compound & space group & system & theory & remark & result \\
\hline
Zn$_{3}$STe$_{2}$ & P3m1 & - & DFT (PBE) & - & volume 26.1 Å³/atom \\
ZrSnSe$_{4}$ & P2/m & - & DFT-LDA & doubtful: it includes the strain energy of another functional's geometry & formation energy -0.78 eV/atom \\
Na$_{2}$LiCo$_{3}$O$_{6}$(100) slab & C2/m & thickness t = 6.3 Å & PET-OMAD-S (machine-learned potential) & - & surface energy 0.86 J/m2 \\
GaAlNAs & P3m1 & neutral gallium-on-aluminum antisite (GaAl), 36-atom supercell, referenced to the pure elements & PBE+D4 & doubtful: it includes the strain energy of another functional's geometry & formation energy 0.69 eV \\
ferroelectric LiTaO$_{3}$ & R3c & neutral tantalum-on-lithium antisite (TaLi), 40-atom supercell, referenced to the pure elements & optB88-vdW & doubtful: it includes the strain energy of another functional's geometry & formation energy 4.13 eV \\
FeB-type TiSi & Pnma & neutral titanium vacancy (VTi), 32-site supercell, μ_Si at the Si-rich limit & r2SCAN meta-GGA & - & formation energy 1.86 eV \\
SnSSe & Cm & sheet, 1 layer & PET-OMat-S+D3(BJ) (machine-learned potential) & - & formation energy -0.37 eV/atom \\
InGaSSe & - & neutral sulfur vacancy (VS) in a sheet, 36 atoms per supercell & DFT (PBEsol) & doubtful & electron affinity 4.38 eV \\
CsCl-type GaCo(110) slab & - & thickness t = 16.3 Å & DFT (PBE) & - & mean distance to the nearest neighbour 2.461 Å; distance between the film's outermost nuclei 14.68 Å; shortest distance between two atoms 2.404 Å \\
Ge(001) slab & P4$_{3}$2$_{1}$2 & 7.2 Å thick hydrogen-passivated film & DFT (PBE) & - & ionization energy 5.19 eV \\
Ta$_{3}$Nb$_{2}$VN$_{6}$ & P321 & - & DFT (PBEsol) & - & volume 11.0 Å³/atom \\
Mg$_{2}$SeS & P4/mmm & - & DFT (PBE) & - & density 3.425 g/cm³; mean distance to the nearest neighbour 2.683 Å; mean distance from S to its 6 nearest neighbours 2.685 Å; mean distance from Se to its 6 nearest neighbours 2.685 Å \\
SrCaBr$_{4}$(11$\bar{2}$0) slab & R$\bar{3}$m & thickness t = 5.2 Å & HSE06@PBE & - & calculated band gap 5.00 eV \\
Mn$_{3}$Ir(0001) slab & P6$_{3}$/mmc & thickness t = 8.0 Å & WC & doubtful & density of states within about 0.2 eV of the Fermi level 1.207 states/eV per atom \\
Ni$_{3}$Bi$_{4}$(001) slab & C2/m & thickness t = 10.9 Å & DFT (PBEsol) & - & mean distance to the nearest neighbour 2.600 Å; distance between the film's outermost nuclei 8.984 Å; shortest distance between two atoms 2.537 Å \\
PdAu4 & C2/m & (001) surface, 12.0 Å film & PET-OMat-S (machine-learned potential) & - & surface energy 0.86 J/m2 \\